Calculations on an atomically thin sheet of cobalt thiophosphate (CoPS3) with WC yield a workfunction of 4.78 eV.
Calculations on an atomically thin sheet of nickel monoxide (NiO) (isotropic in-plane strain of +0.75%) with HSE03 (remark: doubtful: this k-mesh is coarse for a metal) yield a workfunction of 4.84 eV.
Calculations on an atomically thin sheet of TaMo3S8 (fixed TaMo3Se8 cell) with r²SCAN+rVV10 yield a workfunction of 6.06 eV.
With HSEsol, we obtain for an atomically thin sheet of AgGaSSe (remark: doubtful: this k-mesh is coarse for a metal) a workfunction of 5.57 eV.
Calculations on a sheet of TiTe2 with PW91 yield a workfunction of 4.89 eV.
Calculations on an atomically thin sheet of Nb2SSe3 with DFT (PBE) yield a workfunction of 5.64 eV.
With PW91, we obtain for an atomically thin sheet of GeBi2Se2Te2 (uniaxially strained in-plane by +1%, normal to a shortest lattice vector) (remark: doubtful) a workfunction of 4.57 eV.
With rSCAN, we obtain for an atomically thin sheet of HfSnSe2Te2 (remark: doubtful) a workfunction of 5.35 eV.